According to DFT-PBEsol, the Ge_Si defect in RbAu₃Si [R3, No. 146] (1 in 7) has an energy of substitution of 0.3 eV.

According to DFT-PBEsol, the P_O defect (site 2 of 8) in Hf₃ZrO₈ [Pm, No. 6] (1 in 16) has an energy of substitution of 7.9 eV.

At the DFT-PBEsol level, Nb substituting for Ti (site 1 of 2) in BaSr2Ti3O9 [P-3m1] (1 in 6) shows an energy of substitution of 1.0 eV.

At the DFT-PBEsol level, the Zn_Pt defect in LaPtAl [Pnma, No. 62] (1 in 8) shows an energy of substitution of 2.1 eV.

According to PET-MAD-S 1.6 (machine-learned potential), the Bi_Ge defect (next to 3 Se and 3 Te) in Sn₂Ge₂SeTe₃ [R3m, No. 160] (1 in 8) has an energy of substitution of -0.2 eV.

At the DFT-PBEsol level, the B_Al defect (site 3 of 4) in In₃Al₄P₆As [Cm, No. 8] (1 in 12) shows an energy of substitution of 1.8 eV.

According to MACE-MPA-0 (machine-learned potential), the Ti_Nb defect (14-fold site) in Nb₆CP₂ [C2/m, No. 12] (1 in 18) has an energy of substitution of -0.4 eV.

At the DFT-r2SCAN level, the Bi_Sb defect in Zr₃Ti₃GaSb₂ [P6̄2m, No. 189] (1 in 6) shows an energy of substitution of 1.0 eV.

At the DFT-PBEsol level, the Se_N defect (next to 1 Al, 3 Sc and 2 Y) in YSc₄AlN₆ [Cm, No. 8] (1 in 12) shows an energy of substitution of 3.1 eV.

According to DFT-HSE06, the Ga_B defect in Sc₂Rh₅CuB₂ [P4/mbm, No. 127] (1 in 8) has an energy of substitution of 1.3 eV.

At the DFT-PBEsol level, Au substituting for Mo in MgMoN2 [P63/mmc] (1 in 8) shows an energy of substitution of 9.1 eV.

At the r²SCAN+SOC level, Al substituting for In in InGaSb2 [Pmc21] (1 in 8) (remark: doubtful: it includes the strain energy of another functional's geometry) shows an energy of substitution of 0.0 eV.